DFT results

At the r²SCAN+rVV10//rev-vdW-DF2 level, the Al(C2H5)3* + RhCl3* → Al(C2H5)3Cl* + RhCl2* step on the (110) surface of RhAl with mixed Al/Rh termination (remark: this method puts whole depositions too far uphill) shows a reaction energy (each species adsorbed separately) of -0.19 eV.
At the PBEsol ΔSCF on r²SCAN+rVV10 geometries level, an O atom (in C2H6AlO3; bonded to O and Al; accepting an H bond from O) of the adsorbed product of the step O-AlMe2* + O3 → O-AlMe(OOOMe)* (earlier: AlMe3 monomer binds at O-H and loses Me as CH4) on surface-hydroxylated (0001) α-Al2O3 (areal density of bridging OH = 15.3 nm⁻²) (at a coverage of 0.73/nm²) (remark: not checked against measurements; the product may have lower forms) shows a core-level O 1s binding-energy shift (relative to O bonded to O in gaseous O3) of -5.79 eV.
According to r²SCAN+rVV10, a substrate-free HfO2 film 6 cation layers thick, cut parallel to the (010) plane of the monoclinic P21/c crystal (surface loading of 2 HF for every 26 Å² of each face) (remark: not checked against measurements; sensitive to the arrangement of H; the k-mesh can miss a band edge) has an electron affinity (from the bulk band edge, mean of both faces) of 3.00 eV.
At the LAK on r²SCAN geometries level, a Zn atom (bonded to 4 O at 1.89 to 2.07 Å) in amorphous In-Ga-Zn oxide (In:Ga:Zn = 5:1:6) (defect-free, quenched sample 2) (remark: such values missed their lab check; a learned potential made the glass) shows a quadrupole coupling C_Q of ⁶⁷Zn of 34.9 MHz.
According to r2SCAN meta-GGA, an Ru atom inserted into amorphous In2O3 (mean over the most stable site of each cell) (remark: not checked against measurements; a learned potential made the glass; charge or spin leaves the guest in some cells; an electronic state is unsure; a charge between them is left out, as it didn't stay on the guest; inside a band) has a transition level above valence band (+4/0) of 1.28 eV.
According to PBEsol ΔSCF on r²SCAN+rVV10 geometries, a Cl atom (in Cl3Hf; bonded to Hf; Cl-Hf 2.34 Å) of the adsorbed product of the step O-H* + HfCl4 → O-HfCl3* + HCl on hydroxylated anatase TiO2(001), with 4.7 terminal OH per nm² (coverage 0.78 per nm²) (remark: its lab check passed, but had no case like this; the real surface's full reconstruction is left out; the product may have lower forms) has a core-level Cl 2p3/2 binding energy (from the vacuum level of the adsorbate-free surface, calibrated to one measured line) of 204.55 eV.
According to RPBE//r²SCAN+rVV10, the etch step (*N)2(*NH)SiBr + H2O(g) → (*N)2SiBr(OH)···*NH2 (H2O adding across the Si-N back bond (to *NH)) on β-Si3N4(0001) surface with 6.0 NH2 groups and 6.0 NH groups per nm² (1.50 nm² supercell) (remark: r2SCAN+rVV10 missed its lab check on barriers; a lower path may exist) has an activation barrier (from the adsorbed state) of 2.28 eV and a transition-state energy (relative to the separated reactants) of 2.23 eV.
At the PBE0-D3(BJ) level, the gas-phase reaction (CH3)2NNH2 → CH3NCH2 + NH3 (remark: not checked against measurements) shows a reaction enthalpy at 298 K of -30.5 kJ/mol and a reaction entropy at 298 K and 1 bar of 152 J/(mol K).
At the r²SCAN with semicore states level, a Ga atom (bonded to 4 O at 1.81 to 1.84 Å) in gallium zinc oxide (amorphous, 5 Ga per 1 Zn) (non-defective cell, melt-quench realization 1) (remark: such values missed their lab check; a learned potential made the glass) shows a quadrupole coupling C_Q of ⁷¹Ga of -8.8 MHz.
According to optB88-vdW//rev-vdW-DF2, the reaction Ir(C2H4)2(Cp)* + H* → Ir(C2H4)2* + CpH* on Ir(111) (remark: the same calculation in rev-vdW-DF2 missed its lab check; the path may rise further; only an estimate, as no saddle converged) has an activation barrier from the separately adsorbed reactants of 1.28 eV.
According to r2SCAN meta-GGA, a Zn atom (neighbours O at 1.86, 1.88 and 2.02 Å; H at 1.65 Å; nearest metal Ga at 3.06 Å; 1.65 Å from the defect) at interstitial H (charge 0; as H on metal; nearest metals Zn at 1.6 Å, In at 2.1 Å, Zn at 3.2 Å, In at 3.5 Å and Ga at 3.6 Å) in underdense amorphous InGaZnO4 of density 4.75 g/cm³ (remark: a learned potential made the glass; the structure isn't a minimum in HSE06; the isotropic part lacks core polarization; this form is never the stable one in HSE06) has an isotropic ⁶⁷Zn hyperfine coupling of -78.0 MHz, a principal ⁶⁷Zn hyperfine value (smallest in size) of -63.0 MHz, a principal ⁶⁷Zn hyperfine value (middle in size) of -69.0 MHz and a principal ⁶⁷Zn hyperfine value (largest in size) of -101 MHz.
At the optB88-vdW//rev-vdW-DF2 level, the SiCl3/Mo(321) adsorption system (remark: the same calculation in rev-vdW-DF2 missed its lab check; some starts fell apart, so it may be short-lived) shows a formation energy (against HCl(g), SiH4(g) and H2(g)) of -3.92 eV.
At the HSE06 hybrid DFT level, Hg [R-3m] (r2SCAN structure) (remark: the lattice has imaginary phonons at 295 K in one or more functionals) shows a ballistic conductance per area (across the (0001) plane) of 0.732 ×10¹⁵ S/m², a ballistic conductance per area (across the (10-10) plane) of 0.602 ×10¹⁵ S/m², a ballistic conductance per area (across the (11-20) plane) of 0.586 ×10¹⁵ S/m² and a ballistic conductance per area (across the (10-11) plane) of 0.629 ×10¹⁵ S/m².
At the PBEsol with a finer k-mesh on r²SCAN+rVV10 geometries level, a short-circuited Mo(110)/wurtzite AlN(0001)/Mo(110) capacitor (8 cation planes thick, bcc Mo strained to fit the film, abrupt single-domain model, polarized from bottom to top, with one N moved from the film's outermost layer into the electrode at the top interface, one per 42 Å², neutral cell) (remark: not checked against measurements) shows an energy to move that N into the electrode of 2.26 eV.
At the DLPNO-CCSD(T)/CBS//B3LYP-D4 plus ωB97M-V/SMD solvation level, the breaking of the Si-O bond in a cluster model of SiO2, Si(OSiH3)(OH)2-OSiH3, on reaction with HF in the aqueous phase (1 further explicit water, etchant at 1 mol/L, an alternative to the lowest path found, associative path) (remark: this method missed its lab check) shows a Gibbs energy barrier at 25 °C (largest rise from the reactants or any minimum reached first) of 92.4 kJ/mol.
According to rev-vdW-DF2, AlClF/CoAl(110) with mixed Al/Co termination has a net Bader charge on the adsorbate of 0.42 e, a work function change on adsorption (one adsorbate per 0.91 nm²) of 0.54 eV and a highest harmonic wavenumber of the adsorbate of 811 cm-1.
According to r²SCAN+rVV10, a free-standing wurtzite (P6_3mc) GaN(11-20) slab with 10 cation layers (surface loading of 3 H2O for every 29 Å² of each face) (remark: not checked against measurements; some molecules are loosely bound and turn easily; sensitive to the arrangement of H; the k-mesh can miss a band edge) has an ionisation energy (face with the higher vacuum level) of 5.97 eV, an ionisation energy (face with the lower vacuum level) of 5.86 eV, an electron affinity (face with the higher vacuum level) of 3.34 eV, an electron affinity (face with the lower vacuum level) of 3.23 eV and a calculated band gap (counting any surface states) of 2.63 eV.
According to r2SCAN meta-GGA, polar orthorhombic (Pca21) ZrO2 with Y on 12.5% of the cation sites and Mo on 6.25% of the cation sites (zero stress, single Zr26Y4Mo2O64 SQS cell, homogeneous polarization switching with polar and spacer layers interchanged) (remark: the same calculation in r2SCAN+rVV10 missed its lab check; real films switch at far lower fields) has an intrinsic coercive field from the path's steepest slope (forward) of 6.1 MV/cm and an intrinsic coercive field from the path's steepest slope (backward) of 6.2 MV/cm.
At the ωB97M-V//ωB97X-D3(BJ) level, gas-phase elimination of an atomic bromine anion from RhBr3⁻ to leave RhBr2 (remark: not checked against measurements; a ground state's spin is unsure) shows a dissociation energy at 0 K of 2.53 eV.
At the PBE0-D3(BJ)//ωB97X-D3(BJ) level, the gas-phase dissociative ionization e⁻ + AlMe2(CH2SiMe3) → AlMe(CH2SiMe3)⁺ (rearranged) + CH3 + 2 e⁻ (remark: not checked against measurements) shows a thermochemical threshold energy at 0 K of 9.05 eV.
At the r²SCAN-D4//ωB97X-D3(BJ) level, the gas-phase dissociative ionization e⁻ + SeHPh → SeH + Ph⁺ + 2 e⁻ (remark: not checked against measurements) shows a thermochemical threshold energy at 0 K of 11.26 eV.
According to r²SCAN-D4//PBE0-D3(BJ), the gas-phase reaction LaBr3 + H2O → LaBr2(OH) + HBr (remark: not checked against measurements) has a reaction enthalpy at 298 K of 43.4 kJ/mol.
At the ωB97X-D3(BJ) level, gaseous TiCpMe3⁻ (doublet, anion of: (cyclopentadienyl)trimethyltitanium) shows a Hirshfeld charge on the Ti atom of 0.32 e, a Hirshfeld charge on the cyclopentadienyl ligand of -0.30 e, a Hirshfeld charge on each methyl ligand of -0.35 e, a Hirshfeld spin population on the Ti atom of 0.87, a Hirshfeld spin population on the cyclopentadienyl ligand of 0.07 and a Hirshfeld spin population on each methyl ligand of 0.03.
According to ωB97M-V//r²SCAN+rVV10, the etch step (*O)2SiF2 + HF(g) → (*O)SiF3 + *OH (HF breaking the Si-O back bond, with a neighbouring group of the surface as the proton's relay) on α-quartz SiO2(0001) with 9.7 geminal silanols per nm² (1.44 nm² cell) (remark: not checked against measurements) has an adsorption energy before reaction (negative if bound) of -0.47 eV, a reaction energy (from the separated reactants to the product) of 0.00 eV and a reaction energy (from the separated reactants to the product, at the best site found) of -0.37 eV.